Computed values

stannite Cu$_2$HgSnSe$_4$ [I$\bar{4}$2m, #121], (101) slab, outermost layer half a plane of Hg, subsurface Se by r²SCAN -> outer atoms move out from slab middle (Hg) -1.09 Å
Ti$_3$C$_2$O [C2/m, #12], (131) slab, outermost layer Ti$_3$C$_2$O, subsurface Ti$_3$C$_2$O by r²SCAN -> outer atoms move out from slab middle (O) 0.00 Å, outer atoms move out from slab middle (C) 0.04 Å
MgFe(CO$_3$)$_2$ [P$\bar{1}$, #2], (011) slab, outermost layer 2 O, subsurface MgFeC$_2$O$_2$ by r2SCAN+U -> outer atoms move out from slab middle (O) -0.04 Å
intermetallic Rh$_2$IrGa$_3$ [P4/mmm, #123], (100) slab, outermost layer half a plane of Ga, subsurface Rh$_2$Ir by r²SCAN -> outer atoms move out from slab middle (Ga) -0.24 Å
RhIr3 [I4/mmm], (101) surface, ending in half a plane of Rh over Ir by r²SCAN -> outer atoms move out from slab middle (Rh) -0.19 Å
SrCuF6 [R-3m], (10-11) surface, ending in half a plane of Sr over 2 F by r²SCAN -> outer atoms move out from slab middle (Sr) -0.58 Å
yttrium silver tungsten oxide (YAgW$_2$O$_8$) [C2/m, #12], (110) slab, outermost layer O, subsurface O and YAgO$_2$ by r²SCAN -> outer atoms move out from slab middle (O) -0.08 Å
scandium thiophosphate [P$\bar{1}$, #2], (011) slab, outermost layer S, subsurface S, P and Sc by r2SCAN+rVV10 -> outer atoms move out from slab middle (S) -0.42 Å
cobalt aluminum silicide (Co$_2$Al$_2$Si) [P$\bar{3}$m1, #164], (0001) slab, outermost layer Al, subsurface Co by r²SCAN -> outer atoms move out from slab middle (Al) -0.03 Å
eta2-CuAl [C2/m, #12], (51$\bar{1}$) slab, outermost layer CuAl$_2$, subsurface Cu$_3$Al by r²SCAN -> outer atoms move out from slab middle (Al) -0.03 Å, outer atoms move out from slab middle (Cu) -0.10 Å
bismuth indium sulfide (Bi$_2$InS$_4$) [Pbam, #55], (010) slab, outermost layer S, subsurface Bi by r²SCAN -> outer atoms move out from slab middle (S) 0.04 Å
TaRuPd2 [P4/mmm], (100) surface, ending in half a plane of RuPd over TaPd by r²SCAN -> outer atoms move out from slab middle (Ru) -0.16 Å, outer atoms move out from slab middle (Pd) -0.16 Å